At the r2SCAN meta-GGA level, N diffusion along the Σ5 (001) twist grain boundary in fcc Rh (remark: this method missed its lab check) shows an Em(N_i) along [310] of 1.18 eV and an Em(N_i) along [-130] of 1.03 eV.